DFT results

Q: What does r²SCAN+rVV10 give for the etch step (*O)2Si(CH3)2 + HF(g) → (*O)2SiF(CH3) + CH4(g) (HF replacing CH3) on amorphous SiO2 with 4.1 Si-CH3 per nm² (at the Si that starts bonded to O at 1.64, O at 1.65, C at 1.84 and C at 1.85 Å, whose 1.84 Å bond breaks, 1.45 nm² cell) (remark: may include the release of crowding strain; one patch of a glass that a learned potential made; one site of one small amorphous model)?
A: The newly formed Si–F bond distance in the product state is 1.60 Å.

Q: What does r²SCAN+rVV10 give for the etch step (*Si)3Si• + C2F6(g) → (*Si)3SiF + CF3(CF2)(g) (the dangling bond taking F from C2F6) on Si(111) whose top-layer Si atoms each carry one F (1.15 nm² slab cell)?
A: The d(Si–F) of the new bond in the product is 1.60 Å.